First-principles data

r2SCAN+rVV10 predicts that an F atom (bonded to Cl, and to Ti of the surface; one of 2 alike) of intact adsorbed ClF3 on clean anatase TiO2(101) surface (coverage 0.86 per nm²) (remark: at best metastable, as a reacted form is lower) has a bond length F-Cl of 1.85 Å, a bond length F-Ti (to the surface) of 2.18 Å and a height above the adsorbate-free surface's top heavy atom of 1.3 Å.
HSE06 ΔSCF on r2SCAN+rVV10 geometries predicts that an F atom (bonded to 2 Zn of the surface) of reacted ClF3 (split into ClF2 (on O and Zn) and F (on Zn)) on fluorinated wurtzite ZnO(10-10) with 11.9 F per nm² (coverage 0.75 per nm²) (remark: its lab check passed, but had no case like this; the surface is metastable, as it has a lower form; other products may be lower) has a core-level F 1s binding energy (from the vacuum level of the adsorbate-free surface, calibrated to one measured line) of 691.29 eV.
a collision-limit estimate on PBE0-D3(BJ) gives the gas-phase reaction Ru(Me-amd)3 → Ru(Me-amd)2 + Me-amd (Me-amd: N,N'-dimethylacetamidinato) (remark: not checked against measurements) a log10 of an upper bound on the high-pressure rate constant in s⁻¹ (200 °C) of -8.3, a log10 of an upper bound on the high-pressure rate constant in s⁻¹ (300 °C) of -3.1 and a log10 of an upper bound on the high-pressure rate constant in s⁻¹ (400 °C) of 0.6.
r2SCAN+rVV10 gives the reaction Ti(NMe2)3* → Ti(NMe2)2* + NMe2* (further dissociation; following Ti(NMe2)4 → Ti(NMe2)3* + NMe2*; the grafted Ti is bonded to three Co of the surface) on bare Co(0001) (0.84 nm² cell) (remark: not checked against measurements) an activation barrier of 1.26 eV and a reverse barrier of 0.17 eV.
transition-state theory on HSE06-D3(BJ)//r2SCAN+rVV10 gives the reaction O-Si(NCO)3* + H2O → O-Si(NCO)2(OH)* + HNCO (co-reactant's ligand exchange; following O-H* + Si(NCO)4 → O-Si(NCO)3* + HNCO; the grafted Si is bonded to one O of the surface) on OH-functionalized amorphous SiO2 (4.1 groups/nm²) (1.45 nm² cell) (remark: r2SCAN+rVV10 missed its lab check on barriers; a higher saddle may lie on the way; one patch of a glass that a learned potential made) a log10 of the rate constant of crossing the barrier in s⁻¹ (from the adsorbed state, 300 °C) of 4.0 and a log10 of the rate constant of crossing the barrier in s⁻¹ (from the adsorbed state, 400 °C) of 4.9.
one-shot HSE06 on r2SCAN+rVV10 orbitals and geometries predicts that the 6-cation-layer unsupported (101) slab of anatase TiO2 (space group I41/amd) (2×1 cell, bare, doped with 1 Ta for Ti and 1 N for O per 39 Å² cell, dopants in the second cation layer) (remark: not checked against measurements) has a solution energy (taking up monoclinic TaON and giving off rutile TiO2) of 0.340 eV per Ta.
r2SCAN+rVV10 gives GaN(0001), with three F for every four top Ga atoms, after adsorbing 3.8 HF per nm² (1.05 nm² cell) (remark: a rebuilt layer, which a real surface needn't reach; from a provisional projection; the polar slab has an unscreened field) a mean F-Ga ICOHP (added F bonded to 2 Ga) of -3.90 eV and a mean F-Ga bond order ICOBI (added F bonded to 2 Ga) of 0.37.
rev-vdW-DF2 gives WS2 in P63/mmc (2H polytype, in shear on (10-10) along [-12-10], other stresses relaxed) a true shear stress (at 1.4% shear strain) of 1.32 GPa, a true shear stress (at 3.5% shear strain) of 3.26 GPa, a true shear stress (at 7% shear strain) of 6.28 GPa and a true shear stress (at 10.5% shear strain) of 8.85 GPa.
r2SCAN+rVV10 predicts that the etch step *GeF + HF(g) → *GeF-F + H (on 1 O) (HF splitting its H-F bond; once the site has reacted with 1 HF) on bare rutile GeO2(110) (1.07 nm² cell) (remark: other bonds change too; sensitive to the slab's thickness) has a change in the cell's outward dipole (at the transition state, from the surface before the step) of 0.06 e Å.
transition-state theory on r2SCAN+rVV10 gives the reaction Si-O + NH3 → Si-NH2 + H-O of one molecule with one Si-O bond in amorphous HfSiO4 (at one 1.62 Å bond picked as typical, with the attacked Si bonded to 4 O, and the leaving O to 2 Si at an angle of 133° to the bond) (remark: not checked against measurements; a learned potential made the glass; other bonds change too; may be several orders of magnitude too high; the search is unsure in glasses with a metal; includes the molecule's move from another atom, where it may react more easily; a higher saddle may lie on the way; the search may have missed a lower form; no tunnelling or back reaction) a log10 of the rate constant in s⁻¹ (once the molecule is beside the bond, 25 °C) of -11.4.
DD-PBE0 on HSE06 geometries gives the complex formed by an oxygen monovacancy and lanthanum substituting for hafnium in ordered Hf0.5Zr0.5O2 in Pc (polar orthorhombic phase, Hf and Zr in alternate (001) planes, charge -2, spin 1/2, on the O site with 2 Hf and 1 Zr at a mean 2.11 Å, about C1 symmetry, nucleus: La with 7 O at 2.33 to 2.89 Å, part of the defect, 3.53 Å from the atom with the most spin) (remark: hardly checked against measurements for such a metal; the isotropic part lacks core polarization) an isotropic ¹³⁹La hyperfine coupling a of -27.8 MHz and an axial ¹³⁹La hyperfine coupling b (A∥ = a + 2b) of 7.17 MHz.
DD-PBE0 on HSE06 geometries gives the complex formed by scandium substituting for magnesium and boron substituting for magnesium in rocksalt MgO (charge -1, spin 1/2, about Cs symmetry, nucleus: Mg with 6 O at 2.05 to 2.12 Å, 3.31 Å from the atom with the most spin) (remark: the isotropic part lacks core polarization) an isotropic ²⁵Mg hyperfine coupling a of -3.55 MHz and an axial ²⁵Mg hyperfine coupling b (A∥ = a + 2b) of -0.29 MHz.
optB88-vdW//rev-vdW-DF2 predicts that the reaction TiI4(g) + SiCl4(g) + 4 H2(g) → TiSi(s) + 4 HCl(g) + 4 HI(g) (remark: this method missed its lab check, putting depositions too far uphill) has an electronic reaction energy of 6.41 eV, a reaction free energy with each gas at 1 bar (200 °C) of 4.83 eV, a reaction free energy with each gas at 1 bar (300 °C) of 4.52 eV and a reaction free energy with each gas at 1 bar (400 °C) of 4.21 eV.
r2SCAN+rVV10 predicts that hexagonal La2O3(0001), clean at the outset, after O→F exchange of 1.7 O per nm² with 2 F per O removed (1.20 nm² cell) has a shift of the vacuum level from the unmodified surface (against the potential deep in the slab) of 0.22 eV.
DFT-HSE06 gives the complex formed by a calcium monovacancy and tin substituting for calcium in Ca1 F2 in Fm-3m (in the lowest form on its migration path) (remark: a rival form or path lies close; not checked against measurements) a lowest principal value of the elastic dipole (positive if it expands the crystal) (charge 0) of -0.2 eV, a middle principal value of the elastic dipole (positive if it expands the crystal) (charge 0) of 1.6 eV and a highest principal value of the elastic dipole (positive if it expands the crystal) (charge 0) of 2.2 eV.
rev-vdW-DF2 predicts that AlH(CH3)2 adsorbed on the Cp-precovered, Al/Ni-terminated NiAl(110) surface (3.7 Cp/nm²) (1.64 nm² cell) (remark: this method missed its lab check on clean surfaces; the layer rearranges into a higher form than its reference, and a lower one may exist) has an adsorption energy (negative if bound) of -1.30 eV.
DFT-HSE06 gives an O vacancy with added Cl near the interface of nitrided SiO2 on the polar faces of 4H-SiC (0.9 Å into the amorphous SiO2 from interface 1, the Si face, (0001), of 4H-SiC against nitrided SiO2) (remark: one site in one model; not checked against measurements) a passivation reaction energy (negative if exothermic) exchanging atoms with Cl2 molecules (Fermi level at mid-gap of 4H-SiC) of -1.71 eV and a passivation reaction energy (negative if exothermic) from HCl, releasing 1/2 H2 (Fermi level at mid-gap of 4H-SiC) of -0.73 eV.
rev-vdW-DF2 gives the band of the wag of SiH2 bonded to Cl and Si (one mode per cell) at the reacting site after the step SiH2Cl2(g) → SiH2Cl* + Cl* (at two neighbouring top atoms (bare Si and bare Si)) on (111)-oriented silicon with hydrogen surface termination outside the reaction site (1.2 nm² cell) (remark: the product may have lower forms) a harmonic wavenumber of 776 cm-1.
DFT-PBEsol gives the polar Pca2₁ phase of Hf0.5Zr0.5O2 with 3.12 cat.% Si and 3.12 cat.% Ce (stress-free, one quasi-random Hf15Zr15SiCeO64 cell, lowest unconstrained path found for polarization reversal in 32 formula units) (remark: not checked against measurements) a switching barrier of 17.8 meV per formula unit.
transition-state theory on RPBE//r2SCAN+rVV10 gives the reaction W(CO)5* → W(CO)4* + CO* (further dissociation; following W(CO)6 → W(CO)5* + CO*; the grafted W is bonded to four Cu of the surface) on Cu(111) clean surface (0.88 nm² cell) (remark: not checked against measurements) a log10 of the rate constant of crossing the barrier in s⁻¹ (100 °C) of 2.1, a log10 of the rate constant of crossing the barrier in s⁻¹ (200 °C) of 4.4, a log10 of the rate constant of crossing the barrier in s⁻¹ (300 °C) of 5.9 and a log10 of the rate constant of crossing the barrier in s⁻¹ (400 °C) of 6.9.
RPBE//rev-vdW-DF2 gives the SiHCl3* → SiHCl2* + Cl* step on NiSi(111) with Ni/Si termination and a dmap precoverage of 1.9 nm⁻² (1.54 nm² cell, dmap: 1-dimethylamino-2-propoxide) (remark: the layer has a lower arrangement that the search missed; any barrier to entering the layer is left out; the saddle is mainly another motion than the bond's breaking) an energy of the transition state relative to the gas-phase reactant of 1.37 eV.
optB88-vdW on rev-vdW-DF2 geometries gives an ordered monolayer of the alcohol C10H5F17O (R-OH → RO* + ½ H2, R = 1H,1H,2H,2H-perfluorodecyl) on bare Ir(111) surface (3.14 molecules per nm², 2 per cell) (remark: not checked against measurements; a thicker slab probably binds a little more strongly) a reaction energy per molecule (from the uncoated surface and the gas, negative if favourable) of -1.13 eV.
ωB97M-V//ωB97X-D3(BJ) predicts that the reactant complex of the gas-phase abstraction Ni(tmeda)Cl2 + OH → Ni(CH3N(CH2)CH2CH2N(CH3)CH3)Cl2 + H2O (doublet; tmeda: tetramethylethylenediamine) (remark: not checked against measurements; spin-contaminated) has an enthalpy at 298 K relative to the separated reactants of -94.2 kJ/mol.
PBEsol ΔSCF on r2SCAN+rVV10 geometries gives a surface Si atom (bonded to 4 Ti and 3 Si, and to Zn of the adsorbate; level with the adsorbate-free surface's top heavy atom; one of 2 alike) beside intact adsorbed ZnMe2 on bare, unpassivated (001) surface of the C54 polymorph of TiSi2 (coverage 0.64 per nm²) (remark: its lab check passed, but had no case like this; the thin slab distorts; the surface is metastable, as it has a lower form) a core-level Si 2p3/2 binding energy (from the Fermi level, calibrated to one measured line) of 99.17 eV and a core-level Si 2p3/2 binding-energy shift (relative to the substrate's own line) of 0.02 eV.
binary-encounter-Bethe (BEB) theory on Hartree-Fock orbitals with an ωB97M-V threshold predicts that gaseous Cu(dmae)2 (name: bis(2-dimethylaminoethoxo)copper) (remark: not checked against measurements; its ionization threshold is unsure) has a total electron-impact ionization cross section at 8 eV of 0.0528 Å², a total electron-impact ionization cross section at 10 eV of 0.214 Å², a total electron-impact ionization cross section at 12 eV of 0.969 Å², a total electron-impact ionization cross section at 15 eV of 2.95 Å², a total electron-impact ionization cross section at 20 eV of 8.51 Å² and a total electron-impact ionization cross section at 30 eV of 17.6 Å².
DFT-r2SCAN predicts that the complex formed by an indium monovacancy and silicon substituting for gallium in Ga1 In1 O4 Zn1 in P2/m (with its cations ordered, on the In site with 6 O neighbours at a mean 2.19 Å, net spin 2 μB at charge +2 and 1 μB at charge +1) (remark: the same atoms are lower as another defect; from an extrapolated curve; such values missed their lab check) has a relaxation energy (charge +2, from the geometry of charge +1) of 0.96 eV.
DFT-HSE06 gives interstitial silver in ordered Ga0.5Al0.5Sb in P-4m2 (an ordered alloy, with the pure elements as reservoirs) (remark: a lower state may be missing; the guest may have taken a host atom's site; not checked against measurements) a formation energy with Fermi level at valence band top (charge -1) of 2.56 eV.
DFT-HSE06 gives Sc on Al's site next to Zr on Al's site in wurtzite AlN in P63mc (charge 0, spin 1/2, about C1 symmetry, nucleus: N with 2 Al at 1.83 to 1.84 Å, 1 Zr at 2.04 Å and 1 Sc at 2.06 Å, 2.04 Å from the atom with the most spin) an isotropic ¹⁴N hyperfine coupling a of -1.12 MHz, an axial ¹⁴N hyperfine coupling b (A∥ = a + 2b) of 1.96 MHz, a quadrupole coupling eQVzz/h of ¹⁴N of 0.91 MHz, a field-gradient asymmetry η of 0.21, a net spin on the atom (in its Voronoi cell) of 0.051 electrons and a net p spin on the atom (in its PAW sphere) of 0.007 electrons.
rev-vdW-DF2 gives the surface reaction of adsorbed Si3H8 with adsorbed F, giving adsorbed SiH3SiH2SiH2 and HF, on Si-terminated tetragonal WSi2(112) carrying 14.5 pre-adsorbed F per nm² (1.24 nm² cell) (remark: this method missed its lab check on clean surfaces' barriers; the surface itself rearranges; the layer rearranges into a lower form than its reference; the layer has a lower arrangement that the search missed; may include a further rebuilding of the surface) an activation barrier from the separately adsorbed reactants of 1.93 eV.
r2SCAN molecular dynamics predicts that the recoil ejection of HfF from the surface of hydroxylated monoclinic HfO2(001), with 7.6 bridging OH per nm², then modified (OH replaced by F: 0.9 per nm²) (kick along the outward normal to the group HfF as a whole with ligands that it shared with its neighbours, which has 5 Hf-O and 1 F-Hf bonds to the surface and whose Hf lies 1.75 Å below the highest atom, 1.06 nm² cell at 0 K, one trajectory after a recoil of 17.99 eV) (remark: may be off, as the trajectory didn't conserve energy well) has a gain in potential energy (at 136.3 fs) of 11.09 eV, a gain in potential energy (at 174.91 fs) of 12.99 eV, a gain in potential energy (at 212.19 fs) of 12.69 eV, a gain in potential energy (at 255.49 fs) of 13.74 eV, a gain in potential energy (at 302.3 fs) of 14.08 eV and a gain in potential energy (at 355.9 fs) of 14.14 eV.
RPBE//rev-vdW-DF2 predicts that the reaction SiH4* → SiH3* + H* on Ni-terminated δ-Ni2Si(100) (axes b < a < c) precovered with 13.4 Si per nm² (1.05 nm² cell) (remark: not checked against measurements; the surface itself rearranges) has a reaction energy (each species adsorbed separately) of -1.34 eV.
harmonic free energies on optB88-vdW//rev-vdW-DF2 gives AlF adsorbed on Rh(100) (1.16 nm² cell) (remark: not checked against measurements; rough, and ignores reactions; a lower bound, as no denser layer was counted) an equilibrium coverage (200 °C, under 10 Pa of AlF) of 13.8 per nm², an equilibrium coverage (300 °C, under 10 Pa of AlF) of 13.8 per nm² and an equilibrium coverage (400 °C, under 10 Pa of AlF) of 13.8 per nm².